Calculated properties

Calculations on a substitutional iron impurity at the silicon site in 4H-SiC (P63mc, no. 186) (at the h site of Si, total magnetic moment 5 μ_B for q = -1 and 4 μ_B for q = -2) with HISS (remark: such values missed their lab check) yield a structural relaxation energy of the q = -1 state from the atomic positions of the q = -2 state of 0.31 eV, a Huang–Rhys S of the final charge state -1 after a vertical transition at the geometry of charge state -2 of 3.3, an accepting-mode phonon energy ħΩ for charge state -1, along the -1/-2 configuration coordinate of 88 meV, a structural relaxation energy of the q = -2 state from the atomic positions of the q = -1 state of 0.31 eV, a Huang–Rhys S of the final charge state -2 after a vertical transition at the geometry of charge state -1 of 3.3 and an accepting-mode phonon energy ħΩ for charge state -2, along the -1/-2 configuration coordinate of 86 meV.